Simulation summary

crystal	space group	system	theory	remark	maximum zone-center phonon frequency (no LO-TO splitting) [cm-1]
EuZn2GaSi	I4mm, tetragonal	-	PBEsol	without LO-TO splitting	351
arsenopyrite-type FeAsSe	-	-	HSE06	without LO-TO splitting	377
Mg2CdZnO4	R-3m, rhombohedral	at 5 GPa	PBEsol	without LO-TO splitting	620
AgTi4	I4/mmm, tetragonal	+4.5% shear strain between [100] and [001]	HSE06	without LO-TO splitting	275
Hg2AsI2	P-1	at 2 GPa	rVV10	without LO-TO splitting	232
In3GaAlP5	Cm, monoclinic	-	GFN1-xTB (tight binding)	without LO-TO splitting	413
PdGe2	Pnnm, orthorhombic	-	HSE06	without LO-TO splitting	241
WIn2BiO8	Cmmm, orthorhombic	-	HSE06	without LO-TO splitting	834